Computed values

RuPS [P21/c], bromine on the sulfur site, growth conditions giving the lowest defect formation energy / r²SCAN with HSE06 band edges / defect formation energy at mid-gap 2.27 eV
LiNbO3-type SnZnO3, zinc vacancy, growth conditions giving the lowest defect formation energy / r²SCAN with HSE06 band edges (remark: further charges may be stable) / defect formation energy at mid-gap 3.71 eV